* ordered PbS$_{0.5}$Se$_{0.5}$ in P3m1, (11-20)-oriented surface, 5.0 Å thin film: DFT (PBEsol) ⟨d$_{NN}$⟩ 2.739 Å, height difference between the highest and lowest nuclei in the film 2.640 Å, shortest interatomic distance 2.707 Å
* Ni$_2$AsI in P-6m2: DFT-LDA (remark: without LO-TO splitting) top zone-centre optical mode 250 cm^-1